DFT (PBE) run on F10HfSn3 (Pmmm) (remark: doubtful) finished: direction-averaged hole mass mh (harmonic mean) = 2.117 mₑ
DFT (PBEsol) run on CoMn2Ni (P4/mmm) finished: ΔEf = 0.04 eV per atom
DFT (PBEsol) run on CsCl-type caesium bromide (Pm-3m) finished: ρ = 4.610 g/cm^3, mean nearest-neighbour (NN) spacing = 3.679 Å, cell parameter a = 4.248 Å, average distance from the Cs site to its 8 nearest neighbors = 3.679 Å [measured: density 4.44 g/cm³ (Tl-activated scintillator), a = 4.286 Å (CsCl type, 298 K)]
DFT (PBE) run on CrO6W (P4mm), constrained to the WMoO6 lattice (remark: doubtful) finished: mean nearest-neighbour (NN) spacing = 1.768 Å, average distance from the Cr site to its 5 nearest neighbors = 1.804 Å
PET-OMat-S (machine-learned potential) run on BiCd6Ga (R-3m) finished: volume per atom = 25.1 Å³/atom
DFT (PBE) run on LaLuO3 (lanthanum lutetium oxide) (C2/m) (remark: doubtful) finished: average electron effective mass = 1.63 mₑ
HSE03 run on HfSeTe, two-dimensional (2D) nanosheet finished: theoretical VBM–CBM gap = 0.22 eV
DFT (PBE) run on Ba2O6SnTi (P4/mmm), +3% biaxial strain parallel to (001) finished: volume per atom = 14.5 Å³/atom
MACE-MPA-0 (machine-learned potential) run on GeSi3 (R3m), +2.4% biaxial strain parallel to (0001) finished: lowest zone-center optical phonon frequency (negative if imaginary) = 107.8 cm-1
PBEsol+D3(BJ) run on SnC2O6 (C222) (remark: doubtful) finished: direction-averaged hole mass mh (harmonic mean) = 2.526 mₑ
Stillinger-Weber (force field) run on Cd4SeTe3 (R3m) finished: volume per atom = 32.3 Å³/atom
DFT (PBE) run on Ba2MnO6Ti (P4/mmm) (remark: not the ground state) finished: largest local magnetic moment (spin contribution) = 2.707 μB
DFT (PBE) run on MgCu2Zn3O6 (R3) finished: ΔEf = -1.26 eV per atom
DFT (PBEsol) run on CoNi2Si6 (Immm) finished: ΔEf = -0.53 eV per atom
DFT (PBE) run on Ni3O5Zn2 (R-3m), ferromagnetic finished: ΔEf = -0.84 eV per atom
r2SCAN meta-GGA run on Co6TaTi2 (C222) finished: volume per atom = 12.6 Å³/atom
PBE+D3(BJ) run on IPW (P-6m2), under an applied pressure of 8 GPa finished: volume change = -7.415 %
PET-OMat-S (machine-learned potential) run on HfN2Zr (Pmmn) finished: volume per atom = 11.9 Å³/atom
DFT (PBE) run on AlGaN4Sc2 (P-1), P-1 ordering, 60% unlike pairs finished: ρ = 4.831 g/cm^3, mean nearest-neighbour (NN) spacing = 2.117 Å, cell parameter a = 5.338 Å, lattice constant b = 6.170 Å, unit cell dimension c = 6.181 Å
DFT (PBE) run on Sr2AgGaO4 (P4/mmm), +1.5% shear strain between [110] and [001] finished: theoretical lowest direct bandgap = 1.680 eV
r2SCAN+rVV10 run on cubic perovskite NdAlO3 (Pm-3m) (remark: not the ground state; doubtful: it includes the strain energy of another functional's geometry) finished: ΔEf = -3.59 eV per atom [measured: NdAlO3 (perovskite, R-3c): formation enthalpy -1794.1 kJ/mol (298 K)]
DFT (PBE) run on CdLi2Mn3O8 (R-3m) finished: cell parameter a = 5.795 Å, unit cell dimension c = 16.57 Å, ρ = 4.334 g/cm^3, mean nearest-neighbour (NN) spacing = 1.920 Å, minimum first-shell coordination distance d_min of O = 1.865 Å, longest O–neighbour distance in the first coordination sphere = 1.951 Å
DFT (PBEsol) run on elpasolite-type AgCs2F6In finished: volume per atom = 18.3 Å³/atom
DFT (PBEsol) run on GeSi2C2Sn (Cm), -2% uniaxial strain along [001] finished: N(E) within ~0.2 eV of EF = 0.089 states/eV per atom, strain energy = 2.605 meV per atom, uniaxial stress σ (positive in tension) = -2.717 GPa